{"compound": "HgZnCdSSe2", "space_group": "P1, #1", "method": "SG4", "calculated band gap [eV]": 0.3}
{"compound": "TaSn3S2Se6", "space_group": "P3m1, #156", "system": "neutral S-on-Se antisite (S_Se) (site 5 of 6), 36-atom cell", "method": "r2SCAN+D3(BJ)", "density of states within about 0.4 eV of the Fermi level [states/eV per atom]": 0.207}
{"compound": "Au5Ag", "space_group": "P4/mmm, #123", "system": "neutral N interstitial (N_i), 24-atom cell", "method": "r2SCAN", "density of states within about 0.4 eV of the Fermi level [states/eV per atom]": 0.309}
{"compound": "Sc2IrCrO8", "space_group": "Cmmm, #65", "system": "Cl substitutional on O (Cl_O) (next to 1 Cr and 2 Sc), 6.25% Cl", "method": "vdW-DF", "density of states within about 0.4 eV of the Fermi level [states/eV per atom]": 0.458, "spin polarisation near the Fermi level [%]": 10.30, "net spin moment of the cell [μB]": 5.491, "largest spin moment on one atom [μB]": 1.726}
{"compound": "BiSb3S2Se2Te2", "space_group": "Pm, #6", "method": "r2SCAN+D3(BJ)", "formation energy [eV/atom]": -0.3}
{"compound": "KBrF6 (11-20)", "space_group": "R-3m, #166", "system": "7.7 Å film", "method": "r2SCAN+rVV10", "surface energy [J/m2]": 0.2}
{"compound": "BaRu2BP (100)", "space_group": "I4mm, #107", "system": "6.0 Å film", "method": "r2SCAN", "density of states within about 0.2 eV of the Fermi level [states/eV per atom]": 0.538}
{"compound": "In2GaPSb2 (100)", "space_group": "I-4m2, #119", "system": "10.9 Å film", "method": "HSE06", "calculated band gap [eV]": 1.0}